First-principles data

With r²SCAN with half a core hole, we obtain for an O atom (neighbours Ga at 1.89 Å (which has 4 O), Zn at 1.96 Å (4 O), Zn at 1.99 Å (4 O), Zn at 2.00 Å (4 O)) in amorphous form of InGaZnO4 (defect-free, quenched sample 6, 1 eV broadening, energy scale calibrated to ZnO's measured peak) (remark: such values missed their lab check; a learned potential made the glass) an E_onset (O K-edge, σ = 0.25 Mb) of 533.17 eV, a spectral centroid Ec of the oxygen K-edge absorption in the range 528 to 548 eV of 539.14 eV, an E_peak (O K-edge XAS, peak 1 of 2) of 536.1 eV and an O K-edge NEXAFS peak energy (2nd peak out of 2) of 544.0 eV.